Computed values

MgAg3Ga3 (space group R-3) by PBEsol → lattice constant a 7.657 Å, lattice constant c 15.54 Å